Calculated properties

* dimerized Si(100) (2×1) with a single Br chemisorbed on every dimer atom, one impact of a neutral 25 eV Xe atom, incident at 0° to the surface normal, trajectory 0.93 Å from Br (height 2.1 Å above the top) and 0.70 Å from a top-level Si, 0 K slab: RPBE on r2SCAN geometries (remark: not checked against measurements; one trajectory, not a mean) ΔE from the pre-impact slab and free projectile to the relaxed slab and everything that left it, at rest 3.65 eV